Computed values

In3Ga2Al3P7N (space group Cm) | vdW-DF | mixing energy relative to In₃Ga₂Al₃P₈ and In₃Ga₂Al₃N₈ in the Cm structure: 85.49 meV/atom
In₃Ga₂Al₃P₃N₅ (space group Cm) | GGA-PBEsol | mixing energy relative to In₃Ga₂Al₃P₈ and In₃Ga₂Al₃N₈ in the Cm structure: 207.2 meV/atom
In3Ga2Al3PN7 (space group Cm) | r²SCAN (remark: doubtful: it includes the strain energy of another functional's geometry) | mixing energy relative to In₃Ga₂Al₃P₈ and In₃Ga₂Al₃N₈ in the Cm structure: 80.06 meV/atom